Simulation summary

When MgCa3S4 in P4/mmm is calculated with r2SCAN, the root-mean-square displacement of Ca along one axis at 0 K is 0.049 Å, the root-mean-square displacement of Mg along one axis at 0 K is 0.077 Å and the root-mean-square displacement of S along one axis at 0 K is 0.054 Å.
We ran r2SCAN on Zr11Os4 in Fm-3m and found that its root-mean-square displacement of Zr along one axis at 0 K is 0.039 Å and its root-mean-square displacement of Os along one axis at 0 K is 0.031 Å.
When Ti4BaO9 in Pmmn is calculated with r2SCAN, the root-mean-square displacement of Ba along one axis at 0 K is 0.045 Å, the root-mean-square displacement of Ti along one axis at 0 K is 0.039 Å and the root-mean-square displacement of O along one axis at 0 K is 0.058 Å.
When Sc2CaO4 in Cmcm is calculated with r2SCAN, the root-mean-square displacement of Ca along one axis at 0 K is 0.047 Å, the root-mean-square displacement of Sc along one axis at 0 K is 0.040 Å and the root-mean-square displacement of O along one axis at 0 K is 0.054 Å.
When Rb2PbPuSe4 in P2/m is calculated with r2SCAN+rVV10, the root-mean-square displacement of Rb along one axis at 0 K is 0.053 Å, the root-mean-square displacement of Pb along one axis at 0 K is 0.040 Å, the root-mean-square displacement of Pu along one axis at 0 K is 0.031 Å and the root-mean-square displacement of Se along one axis at 0 K is 0.046 Å.
When BeZn4S5 in I-4m2 is calculated with r2SCAN, the root-mean-square displacement of Zn along one axis at 0 K is 0.046 Å, the root-mean-square displacement of Be along one axis at 0 K is 0.070 Å and the root-mean-square displacement of S along one axis at 0 K is 0.048 Å.
We ran r2SCAN on KCu4S3 in P4/mmm and found that its root-mean-square displacement of K along one axis at 0 K is 0.065 Å, its root-mean-square displacement of Cu along one axis at 0 K is 0.058 Å and its root-mean-square displacement of S along one axis at 0 K is 0.054 Å.
When ScI3O9 in R-3 is calculated with r2SCAN+rVV10, the root-mean-square displacement of Sc along one axis at 0 K is 0.044 Å, the root-mean-square displacement of I along one axis at 0 K is 0.037 Å and the root-mean-square displacement of O along one axis at 0 K is 0.064 Å.
We ran r2SCAN+rVV10 on Al2BaTe4 in P4/nbm and found that its root-mean-square displacement of Ba along one axis at 0 K is 0.044 Å, its root-mean-square displacement of Al along one axis at 0 K is 0.055 Å and its root-mean-square displacement of Te along one axis at 0 K is 0.042 Å.
When K2HI in Pnma is calculated with r2SCAN+rVV10, the root-mean-square displacement of K along one axis at 0 K is 0.070 Å, the root-mean-square displacement of H along one axis at 0 K is 0.169 Å and the root-mean-square displacement of I along one axis at 0 K is 0.053 Å.
When SrZnSe2O8 in R-3 is calculated with r2SCAN, the root-mean-square displacement of Sr along one axis at 0 K is 0.051 Å, the root-mean-square displacement of Zn along one axis at 0 K is 0.045 Å, the root-mean-square displacement of Se along one axis at 0 K is 0.037 Å and the root-mean-square displacement of O along one axis at 0 K is 0.063 Å.
We ran r2SCAN on Nb4CrSi3 in I4/mcm and found that its root-mean-square displacement of Nb along one axis at 0 K is 0.032 Å, its root-mean-square displacement of Cr along one axis at 0 K is 0.040 Å and its root-mean-square displacement of Si along one axis at 0 K is 0.045 Å.
When AlOF in Pnma is calculated with r2SCAN, the root-mean-square displacement of Al along one axis at 0 K is 0.043 Å, the root-mean-square displacement of O along one axis at 0 K is 0.051 Å and the root-mean-square displacement of F along one axis at 0 K is 0.058 Å.
We ran r2SCAN on Sr5CaO6 in C2/m and found that its root-mean-square displacement of Sr along one axis at 0 K is 0.038 Å, its root-mean-square displacement of Ca along one axis at 0 K is 0.048 Å and its root-mean-square displacement of O along one axis at 0 K is 0.061 Å.
We ran r2SCAN+U on CeNbO4 in C2/c and found that its root-mean-square displacement of Ce along one axis at 0 K is 0.033 Å, its root-mean-square displacement of Nb along one axis at 0 K is 0.034 Å and its root-mean-square displacement of O along one axis at 0 K is 0.059 Å.
We ran r2SCAN on V2YLaO8 in I-4m2 and found that its root-mean-square displacement of La along one axis at 0 K is 0.032 Å, its root-mean-square displacement of Y along one axis at 0 K is 0.037 Å, its root-mean-square displacement of V along one axis at 0 K is 0.038 Å and its root-mean-square displacement of O along one axis at 0 K is 0.062 Å.
We ran r2SCAN+rVV10 on K3Bi3HfSe8 in R-3m and found that its root-mean-square displacement of K along one axis at 0 K is 0.064 Å, its root-mean-square displacement of Bi along one axis at 0 K is 0.037 Å, its root-mean-square displacement of Hf along one axis at 0 K is 0.037 Å and its root-mean-square displacement of Se along one axis at 0 K is 0.045 Å.
When Cu2Li2TeO6 in C2/m is calculated with r2SCAN, the root-mean-square displacement of Li along one axis at 0 K is 0.094 Å, the root-mean-square displacement of Cu along one axis at 0 K is 0.043 Å, the root-mean-square displacement of Te along one axis at 0 K is 0.029 Å and the root-mean-square displacement of O along one axis at 0 K is 0.055 Å.
We ran r2SCAN on CaPdC2O6 in R-3 and found that its root-mean-square displacement of Ca along one axis at 0 K is 0.049 Å, its root-mean-square displacement of Pd along one axis at 0 K is 0.036 Å, its root-mean-square displacement of C along one axis at 0 K is 0.052 Å and its root-mean-square displacement of O along one axis at 0 K is 0.062 Å.
We ran r2SCAN+rVV10 on MgZn2Te3 in Cc and found that its root-mean-square displacement of Mg along one axis at 0 K is 0.062 Å, its root-mean-square displacement of Zn along one axis at 0 K is 0.051 Å and its root-mean-square displacement of Te along one axis at 0 K is 0.041 Å.
We ran r2SCAN+rVV10 on CuBaS3 in P2_1 and found that its root-mean-square displacement of Ba along one axis at 0 K is 0.043 Å, its root-mean-square displacement of Cu along one axis at 0 K is 0.051 Å and its root-mean-square displacement of S along one axis at 0 K is 0.057 Å.
When D019 PtCo3 in P6_3/mmc is calculated with r2SCAN, the root-mean-square displacement of Co along one axis at 0 K is 0.039 Å and the root-mean-square displacement of Pt along one axis at 0 K is 0.028 Å.
We ran r2SCAN on B82-Zr2Al in P63/mmc and found that its root-mean-square displacement of Zr along one axis at 0 K is 0.038 Å and its root-mean-square displacement of Al along one axis at 0 K is 0.052 Å.
When ordered Cs0.75Na0.25Pb in Cmcm is calculated with r2SCAN, the root-mean-square displacement of Cs along one axis at 0 K is 0.058 Å, the root-mean-square displacement of Na along one axis at 0 K is 0.081 Å and the root-mean-square displacement of Pb along one axis at 0 K is 0.045 Å.